Crystal & Symmetry & Functional & Valence spin splitting [meV] & Valence spin splitting coefficient α [eV Å] & Conduction spin splitting [meV] & Conduction spin splitting coefficient α [eV Å] \\
\hline
AlC3NH8Cl2 & P-1, triclinic & r²SCAN + SOC & 0.00 & 0.00 & 0.00 & 0.00 \\
AgVO3 & P21/m & r²SCAN + SOC & 0.00 & 0.00 & 0.00 & 0.00 \\